According to GGA-PBE, GdSi (space group Pnma) has a m_spin(Gd) of 7.05 μ_B.

At the BEEF-vdW level, PtGd (space group Pnma, orthorhombic) shows a m_spin(Gd) of 6.97 μ_B.

At the B3LYP level, RhGd (space group Pm-3m, cubic) shows a m_spin(Gd) of 7.10 μ_B and a m_spin(Rh) of 0.43 μ_B.

At the BEEF-vdW level, GdAl2 (space group Fd-3m) shows a m_spin(Gd) of 7.14 μ_B.